Calculated properties

monoclinic ScHf2ZrN4 (space group P2/m), S_{N} defect (next to 3 Hf, 1 Sc and 2 Zr), substitution level 1/16 | PBEsol | D(E) averaged from about 0.4 eV below to about 0.4 eV above E_F: 0.287 states/eV per atom
V3Al (space group Fm-3m), neutral V vacancy (next to 8 V), 32-atom cell | PBEsol (remark: doubtful: the average over energy may be far from the value at the Fermi level itself, and can even change the other way) | D(E) averaged from about 0.4 eV below to about 0.4 eV above E_F: 1.066 states/eV per atom
cubic Tl2VF6 (space group Fm-3m) | SCAN | D(E) averaged from about 0.4 eV below to about 0.4 eV above E_F: 0.462 states/eV per atom | spin polarisation in the vicinity of the Fermi level: 100 % | maximum local spin moment: 1.009 μB
rhombohedral ordered In0.5Ga0.5Sb (space group R3m), neutral Ga_{In} defect (site 2 of 2), 32 atoms per supercell | PBEsol | D(E) averaged from about 0.4 eV below to about 0.4 eV above E_F: 0.073 states/eV per atom
Sc4GeS2 (space group P21/m) | TM | D(E) averaged from about 0.4 eV below to about 0.4 eV above E_F: 0.630 states/eV per atom
monoclinic Zr3TaMn8 (space group Cm), Cu_{Mn} defect (site 3 of 4), substitution level 1/24 | PBEsol | D(E) averaged from about 0.4 eV below to about 0.4 eV above E_F: 1.259 states/eV per atom | spin polarisation in the vicinity of the Fermi level: 13.35 % | total magnetic moment per cell: 13.03 μB | maximum local spin moment: 1.206 μB
trigonal BaRuPtO6 (space group P312), neutral V_{O} defect, 27 atoms per supercell | r²SCAN | D(E) averaged from about 0.4 eV below to about 0.4 eV above E_F: 0.251 states/eV per atom | spin polarisation in the vicinity of the Fermi level: 69.45 % | total magnetic moment per cell: 6 μB | maximum local spin moment: 1.451 μB
orthorhombic YScAg4 (space group Cmmm) | HISS | D(E) averaged from about 0.4 eV below to about 0.4 eV above E_F: 0.316 states/eV per atom
hexagonal Hf5GaSb3 (space group P63/mcm), Sn_{Sb} defect, substitution level 1/12 | optB88-vdW | D(E) averaged from about 0.4 eV below to about 0.4 eV above E_F: 0.423 states/eV per atom
trigonal RbCoO6I (space group P312) | r2SCAN+rVV10 | D(E) averaged from about 0.4 eV below to about 0.4 eV above E_F: 0.325 states/eV per atom | spin polarisation in the vicinity of the Fermi level: -95.40 % | maximum local spin moment: 0.682 μB
hexagonal Zr5Sn3P (space group P63/mcm), Cd_{Sn} defect, substitution level 1/12 | BEEF-vdW | D(E) averaged from about 0.4 eV below to about 0.4 eV above E_F: 0.596 states/eV per atom
tetragonal Sc4Ni5Zn (space group P4/mmm), neutral C_{i} defect, 40 atoms per supercell | HSE06 (remark: doubtful: the cells may differ in a second way, such as a distortion that only some of them made, so their differences needn't come from the stated change) | D(E) averaged from about 0.4 eV below to about 0.4 eV above E_F: 0.395 states/eV per atom
rhombohedral PtCoO2 (space group R-3m), As_{Co} defect, substitution level 1/7 | r²SCAN | D(E) averaged from about 0.4 eV below to about 0.4 eV above E_F: 0.451 states/eV per atom
tetragonal Co2Al3 (space group I4/mmm), Zn_{Co} defect, substitution level 1/10 | HISS | D(E) averaged from about 0.4 eV below to about 0.4 eV above E_F: 0.100 states/eV per atom | spin polarisation in the vicinity of the Fermi level: 56.77 % | total magnetic moment per cell: 8.002 μB | maximum local spin moment: 1.417 μB
monoclinic TaCrGa (space group C2/m), Fe_{Cr} defect, substitution level 1/12 | r2SCAN+rVV10 (remark: doubtful) | D(E) averaged from about 0.4 eV below to about 0.4 eV above E_F: 0.686 states/eV per atom | spin polarisation in the vicinity of the Fermi level: 1.28 % | total magnetic moment per cell: 4.303 μB | maximum local spin moment: 2.400 μB
BaCaNi4Ge2 (space group P-6m2) | r2SCAN+rVV10 | D(E) averaged from about 0.4 eV below to about 0.4 eV above E_F: 0.597 states/eV per atom
trigonal ordered Hf0.5Ti1.5CAs (space group P3m1), W_{Ti} defect (site 1 of 3), substitution level 1/12 | r²SCAN | D(E) averaged from about 0.4 eV below to about 0.4 eV above E_F: 0.480 states/eV per atom
orthorhombic Hf3ZnO (space group Cmcm) | HSE12 | D(E) averaged from about 0.4 eV below to about 0.4 eV above E_F: 0.360 states/eV per atom
orthorhombic SnZnCrSe4 (space group Imma), Pb_{Sn} defect, substitution level 1/4 | LDA | D(E) averaged from about 0.4 eV below to about 0.4 eV above E_F: 0.309 states/eV per atom | spin polarisation in the vicinity of the Fermi level: 35.06 % | total magnetic moment per cell: 11.9 μB | maximum local spin moment: 3.368 μB
rhombohedral ordered Ba0.5Sr0.5Zn (space group R3m), neutral Zn_{i} defect, 28 atoms per supercell | r²SCAN | D(E) averaged from about 0.4 eV below to about 0.4 eV above E_F: 0.903 states/eV per atom
tetragonal Sr2Au2Bi (space group P4/mbm), Pt_{Au} defect, substitution level 1/12 | r²SCAN | D(E) averaged from about 0.4 eV below to about 0.4 eV above E_F: 0.491 states/eV per atom
ScCo2 (space group Fd-3m), neutral Co vacancy, 24-atom cell | HSE06 (remark: doubtful: the cells may be in different spin or electronic states, so their differences needn't come from the stated change) | D(E) averaged from about 0.4 eV below to about 0.4 eV above E_F: 0.390 states/eV per atom | spin polarisation in the vicinity of the Fermi level: -8.63 % | total magnetic moment per cell: 17.46 μB | maximum local spin moment: 1.848 μB
monoclinic Sc4CuTe (space group P21/m) | r²SCAN | D(E) averaged from about 0.4 eV below to about 0.4 eV above E_F: 0.953 states/eV per atom
Pd2InS3 (space group P-3m1), Pb substituting for In, 1 in 6 | rMS-RPBEl | D(E) averaged from about 0.4 eV below to about 0.4 eV above E_F: 0.429 states/eV per atom
hexagonal Ir2B3 (space group P63/mmc), neutral O_{i} defect, 70 atoms per supercell | optB88-vdW (remark: doubtful: the cells may differ in a second way, such as a distortion that only some of them made, so their differences needn't come from the stated change) | D(E) averaged from about 0.4 eV below to about 0.4 eV above E_F: 0.203 states/eV per atom
hexagonal SrAg2Al3 (space group P6/mmm), Zn_{Ag} defect, substitution level 1/12 | LDA (remark: doubtful) | D(E) averaged from about 0.4 eV below to about 0.4 eV above E_F: 0.278 states/eV per atom
tetragonal UAsTe (space group P4/nmm), neutral V_{U} defect, 24 atoms per supercell | PBEsol | D(E) averaged from about 0.4 eV below to about 0.4 eV above E_F: 1.929 states/eV per atom | spin polarisation in the vicinity of the Fermi level: 79.85 % | total magnetic moment per cell: 13.62 μB | maximum local spin moment: 1.886 μB
L12 Fe3Ga (space group Pm-3m) | HSE06 | D(E) averaged from about 0.4 eV below to about 0.4 eV above E_F: 0.444 states/eV per atom | spin polarisation in the vicinity of the Fermi level: -43.75 % | maximum local spin moment: 3.041 μB; vs experimental value: Fe3Ga (Fm-3m): ordered moment = 1.5 μB (for Fe, 298 K, site A)
orthorhombic CaLaAgSi3 (space group Fmmm), Al_{Si} defect (site 1 of 2), substitution level 1/12 | HSE06 | D(E) averaged from about 0.4 eV below to about 0.4 eV above E_F: 0.300 states/eV per atom
rhombohedral TiVO3 (space group R32), neutral v_{V} defect, 40 atoms per supercell | HSE06 (remark: not the ground state) | D(E) averaged from about 0.4 eV below to about 0.4 eV above E_F: 0.058 states/eV per atom | spin polarisation in the vicinity of the Fermi level: 4.76 % | total magnetic moment per cell: 17 μB | maximum local spin moment: 2.025 μB
rhombohedral Ti2TaNbC3 (space group R3m), neutral Nb_{i} defect, 28 atoms per supercell | WC (remark: doubtful: the cell, or its vacuum, may be too small for this result) | D(E) averaged from about 0.4 eV below to about 0.4 eV above E_F: 0.407 states/eV per atom
χ-WCo3 | TM | D(E) averaged from about 0.4 eV below to about 0.4 eV above E_F: 0.728 states/eV per atom | spin polarisation in the vicinity of the Fermi level: -2.87 % | maximum local spin moment: 0.397 μB